LaAu (No. 63) was studied in r2SCAN, where its resistivity at 300 K equals 23.8 μΩ cm. ordered In0.8Ga0.2P0.2As0.8 (No. 160) (under biaxial strain of +4.5% in the (0001) plane) was studied in PET-OMat-S (machine-learned potential), where its lowest optical phonon at the zone centre (negative if imaginary) equals 33.95 cm⁻¹. Within HSE06, BaSrCa2As2O (No. 107) (constrained to the BaSrCa2Sb2O lattice) is found to have a lowest optical phonon at the zone centre (negative if imaginary) of 67.07 cm⁻¹. ScAsS (No. 129) was studied in HSE06 (remark: without LO-TO splitting), where its top optical phonon equals 285 cm⁻¹. Within r2SCAN, PbBiO2F (No. 11) (-0.75% uniaxial deformation along [001]) is found to have a static permittivity of 27.0. Within r2SCAN, ordered Sn0.4Ge0.6S0.4Te0.6 (No. 8) (uniaxially strained by +1% along [100], zero transverse strain) is found to have a lowest optical phonon at the zone centre (negative if imaginary) of 34.29 cm⁻¹. Within SevenNet-l3i5 (machine-learned potential), Zr2As (No. 139) (8 GPa) is found to have a volume of 18.8 Å³ per atom. Within PET-MAD-S 1.6+D3(BJ) (machine-learned potential), Li3MoO3F3 (R3) (-2% biaxial strain in the (0001) plane) is found to have a volume of 9.7 Å³ per atom.